Calculated properties

- Fe4CoAl2 (space group R-3m, rhombohedral): r2SCAN ΔH_f -0.21 eV per atom
- Ti6Al2C (space group Fm-3m), no spin: r2SCAN ΔH_f -0.44 eV per atom